r2SCAN+rVV10 gives Pnma Pd3B(010) grown on Pnma Sr2Sn(100) a minimum distance across the interface d_min of 2.78 Å and an interfacial dipole shift of 2.23 eV.
r2SCAN+rVV10 predicts that Fd-3m Bi2Ir2O7(111) grown on R3m InSe(0001) has a minimum distance across the interface d_min of 2.60 Å and an interfacial dipole shift of -0.274 eV.
r2SCAN+rVV10 gives Fm-3m Ag(110) grown on Pnma BaCu2S2(100), coincidence cell 3 a minimum distance across the interface d_min of 2.42 Å and an interfacial dipole shift of -0.613 eV.
r2SCAN+rVV10 gives P21/c SrBiO3(010) grown on Pn-3m Cu2O(110) a minimum distance across the interface d_min of 1.78 Å.
r2SCAN+rVV10 gives P63/mmc Ti(0001) grown on Fm-3m SrTe(100) a minimum distance across the interface d_min of 2.84 Å and an interfacial dipole shift of 1.98 eV.
r2SCAN+rVV10 predicts that Fm-3m TiC(100) grown on P-4m2 AlGaAs2(100) [zincblende (110)] has a minimum distance across the interface d_min of 1.95 Å and an interfacial dipole shift of 0.304 eV.
r2SCAN+rVV10 gives P4/mbm Hf3Ge2(110) on Cm ScAl3N4(010) [wurtzite (11-20)] a minimum distance across the interface d_min of 1.98 Å and an interfacial dipole shift of 1.44 eV.
r2SCAN+rVV10 gives P-421c Pd4Se(110) grown on P-3m1 BaMg2As2(10-11) a minimum distance across the interface d_min of 2.43 Å and an interfacial dipole shift of 1.35 eV.
r2SCAN+rVV10 gives Pm-3m ZrRh3(100) on P-62m TaN(11-20) a minimum distance across the interface d_min of 2.03 Å.
r2SCAN+rVV10 gives P4/mmm TiAl(001) grown on Ia-3 Sc2O3(110) a minimum distance across the interface d_min of 1.98 Å and an interfacial dipole shift of 2.63 eV.
r2SCAN+rVV10 predicts that C2/m Ni3Sn4(001) grown on I-42d AgGaTe2(103) has a minimum distance across the interface d_min of 2.32 Å and an interfacial dipole shift of -0.667 eV.
r2SCAN+rVV10 predicts that P63/mmc Re(10-10) grown on C2/c LiTa3O8(010) has a minimum distance across the interface d_min of 2.11 Å and an interfacial dipole shift of 0.303 eV.
r2SCAN+rVV10 predicts that F-43m BeSe(110) grown on Fd-3m Ge(100), coincidence cell 3 has a minimum distance across the interface d_min of 2.27 Å and an interfacial dipole shift of 0.00157 eV.
r2SCAN+rVV10 predicts that Fm-3m Co2MnAl(100) grown on F-43m ZnTe(100) has a minimum distance across the interface d_min of 2.39 Å and an interfacial dipole shift of -1.37 eV.
r2SCAN+rVV10 gives P63/mmc TaS2(0001) on Immm Sr2PdO3(101) a minimum distance across the interface d_min of 2.87 Å and an interfacial dipole shift of 3.84 eV.
r2SCAN+rVV10 predicts that P-6m2 MoP(0001) grown on Fm-3m SnF3(111), coincidence cell 3 has a minimum distance across the interface d_min of 2.04 Å and an interfacial dipole shift of -0.639 eV.
r2SCAN+rVV10 predicts that R-3m Bi(0001) on Fm-3m BaF2(111) has a minimum distance across the interface d_min of 3.46 Å and an interfacial dipole shift of 0.368 eV.
r2SCAN+rVV10 gives Fm-3m Pt(110) on P31c Si3N4(10-10) a minimum distance across the interface d_min of 2.07 Å and an interfacial dipole shift of -0.888 eV.
r2SCAN+rVV10 gives I4/mmm NbPd3(101) on Fddd BaAu2P4(001) a minimum distance across the interface d_min of 2.30 Å.
r2SCAN+rVV10 predicts that Fm-3m TiC(100) grown on Pnma Sb2S3(100) has a minimum distance across the interface d_min of 1.75 Å and an interfacial dipole shift of 0.0230 eV.
r2SCAN+rVV10 predicts that P4/nmm TaMoN(001) on Pm-3m SrTiO3(100) has a minimum distance across the interface d_min of 2.08 Å and an interfacial dipole shift of -1.12 eV.
r2SCAN+rVV10 gives P63/mmc Ti2AlC(0001) grown on Cmc21 Zn2PN3(100) a minimum distance across the interface d_min of 2.23 Å and an interfacial dipole shift of 1.46 eV.
r2SCAN+rVV10 predicts that Fm-3m Au(111) grown on R-3m NaInS2(10-14) has a minimum distance across the interface d_min of 2.66 Å and an interfacial dipole shift of 1.09 eV.
r2SCAN+rVV10 gives Pm-3m ZrRu(100) grown on Fm-3m CaS(100) a minimum distance across the interface d_min of 2.42 Å and an interfacial dipole shift of 1.32 eV.